First-principles data

r2SCAN+rVV10 gives tetragonal P42/nmc HfO2 with Mg substituting 3.12% of the cation sites and charge-compensating vacancies on 1.56% of the O sites (in-plane cell vectors of the polar phase's (111) plane scaled by +2% biaxial strain, own orientation of lowest energy, one special quasi-random Hf31MgO63 cell) (remark: this method missed its lab check; the tetragonal cell is distorted, and is tetragonal only on average) a film energy relative to the polar orthorhombic phase (Pca2_1) film of 30.1 meV per formula unit.
r2SCAN+rVV10 gives the etch step *IrF5 + *F → IrF6(g) (the Ir is an adatom, and takes F from the terrace) on Ir(111) bearing 3.9 terrace F per nm² (cell area 1.02 nm²) (remark: not checked against measurements; the open-shell product is less sure) an energy change of reaction through to fully separated products of 3.19 eV and an energy to desorb the gaseous product from its lowest-energy adsorbed form found of 2.80 eV.
HSE06 on r2SCAN geometries predicts that a Zn atom (bonded to 5 O at 1.98 to 2.47 Å) in amorphous ternary oxide containing indium and zinc in a mole ratio of 1 to 3 (no defects, quench #3) (remark: such values missed their lab check; a learned potential made the glass) has a QCC C_Q for Zn-67 of 18.0 MHz.
r2SCAN+rVV10 gives the reaction Ru(dmbd)(CO)3 → Ru(dmbd)(CO)2* + CO* (Ru(dmbd)(CO)3 = tricarbonyl(2,3-dimethylbutadiene)ruthenium) at a full inhibitor layer of acetic acid (bound by AcOH → C2H3O2* + ½ H2; 6.7 per nm²), less one molecule per cell, on clean Cu(111) surface (supercell area of 1.48 nm²) (remark: a surface atom is drawn up, over an unknown barrier; an unconfirmed saddle) a reacting Ru-C distance at the transition state of 2.65 Å, a reacting Ru-Cu distance at the transition state of 3.49 Å and a reacting C-Cu distance at the transition state of 1.77 Å.
HSE06 on r2SCAN geometries gives an O atom (bonded to 1 Ga and 3 Zn; 3.42 Å from the defect) at interstitial H (charge +1; as a hydroxyl; nearest metals Zn at 2.3 Å, Zn at 2.4 Å, Ga at 2.5 Å, Zn at 2.5 Å and Zn at 2.6 Å) in amorphous ternary oxide containing gallium and zinc in a mole ratio of 1 to 2 (remark: such values missed their lab check; a learned potential made the glass; the sign means little, as η is near 1) a C_Q (e²qQ/h) of ¹⁷O of -2.19 MHz.
r2SCAN gives a Ga atom (bonded to 4 O; 3.01 Å from the defect) at an O vacancy holding two H (charge 0; as two H on metals; the missing O was bonded to 2 In, 1 Ga and 1 Zn; nearest metals In at 2.0 Å, Ga at 2.3 Å, In at 2.5 Å, Zn at 2.5 Å and Zn at 3.4 Å) in low-density a-InGaZnO4 (ρ = 4.75 g/cm³) (remark: not checked against measurements; a learned potential made the glass; with the core hole its sign may differ) an initial-state contribution to the Ga 1s binding energy shift from the average over Ga atoms in the defect-free film of 0.25 eV and a Ga 1s binding energy shift in the initial-state approximation, relative to the same atom without the defect of 0.01 eV.
rev-vdW-DF2 gives the band of the antisymmetric Si-N stretch of NH bonded to two Si (one mode per cell) at the reacting site after the step N-H* + SiMe3Cl → N-SiMe2Cl* + CH4 on β-Si3N4(0001) with surface densities of 6.0 nm⁻² for NH2 and 6.0 nm⁻² for NH (simulation cell of 1.5 nm²) (remark: not checked against measurements; the product may have lower forms) an IIR per cell (E ⊥ surface) of 120 km/mol.
ωB97X-D3(BJ) predicts that gaseous SnMe3(NCO) (name: (isocyanato)trimethyltin) has a Sn–C distance (center to ligand) of 2.122 Å, a d(Sn–N) of 2.042 Å, a θ_C-Sn-C of 114 deg, a smallest C–Sn–N bond angle of 104 deg and a largest carbon–tin–nitrogen bond angle of 105 deg.